DFT results

With r2SCAN+SOC, we obtain for Hf_Sc in MgLaSc2Pd4 (R-3m) (1 of 8 replaced) (remark: doubtful: it includes the strain energy of another functional's geometry) a substitution energy of 0.55 eV.

Calculations on S_As in ordered In0.25Ga0.75P0.5As0.5 (Amm2) (1 of 8 replaced) with PET-OMat-S (machine-learned potential) yield a substitution energy of -0.29 eV.

Calculations on S_P (5-fold site) in Ca2Ni4ZnP3 (C222) (1 of 9 replaced) with r2SCAN+SOC (remark: doubtful: it includes the strain energy of another functional's geometry) yield a substitution energy of -0.04 eV.

Calculations on Mg_Sb in BaCuSbSe3 (P-1) (1 of 6 replaced) with PET-OMAD-S (machine-learned potential) yield a substitution energy of -2.19 eV.

Calculations on Pb_Ge in YCu6Ge2 (P4/mmm) (1 of 8 replaced) with PET-OMat-S (machine-learned potential) yield a substitution energy of 1.66 eV.

Calculations on F_O in NbO (Pm-3m) (1 of 12 replaced) with WC (remark: doubtful: it includes the strain energy of another functional's geometry) yield a substitution energy of 1.79 eV.

Calculations on Li substituting for Au (12-fold site) in MgAu5Bi (P4/mmm) (1 in 20) with DFT-HSE06 yield a substitution energy of -0.66 eV.

Calculations on Hf_Cu (site 1 of 2) in kesterite Cu2ZnSnSe4 (I-4) (1 of 10 replaced) with DFT-HSE06 (remark: doubtful: it includes the strain energy of another functional's geometry) yield a substitution energy of 0.85 eV.